Formula & Space group & Case & Theory & Remark & Result \\
\hline
Ag1 Al2 Mn1 & P4/mmm & - & r²SCAN+SOC & - & mean density of states in a window of roughly ±0.2 eV centred on E$_{F}$ 0.348 states/eV per atom; largest on-site spin moment 3.065 μB; magnitude of the largest atomic orbital magnetic moment 0.009 μB \\
Nb1 Zr2 & P4/nmm & neutral Nb vacancy, periodic cell with 24 atoms & HSE06 & - & mean density of states in a window of roughly ±0.4 eV centred on E$_{F}$ 1.095 states/eV per atom \\
O7 Ru1 Y3 & C222$_{1}$ & - & r2SCAN & not the ground state & calculated largest eigenvalue gap in the neighborhood of the Fermi level 0.907 eV; calculated highest occupied to lowest unoccupied eigenvalue gap 0.907 eV \\
Pt1 Se1 Te1 & P$\bar{3}$m1 & neutral Te-on-Pt antisite (next to 3 Se and 3 Te), supercell size: 36 atoms, reference: pure elements & TM & doubtful: it includes the strain energy of another functional's geometry & energy of formation 1.5 eV \\
Ge4SSe3 & P21 & Ag substituting for Ge (site 4 of 4), 1 in 16 & r²SCAN+rVV10 & - & cell parameter a 7.456 Å; lattice parameter b 4.501 Å; cell parameter along the c axis 11.36 Å; mean distance between the dopant and its 3 nearest neighbours 2.726 Å; volumetric strain based on volume per atom -1.004 % \\
Ba2 Mg1 P2 & Cmc2$_{1}$ & - & r2SCAN & - & hole effective mass (harmonic mean over directions) 0.568 mₑ \\
Cu1 Nb1 Pt1 & P$\bar{6}$m2 & (11$\bar{2}$0)-oriented surface, 10.8 Å thick film & LDA & doubtful: it includes the strain energy of another functional's geometry & E$_{surf}$ 2.9 J m⁻² \\
Ir3 Mg2 Sb1 & P$\bar{3}$m1 & (10$\bar{1}$0)-oriented surface, 15.3 Å thick film & PBEsol & - & work function φ 4.2 eV \\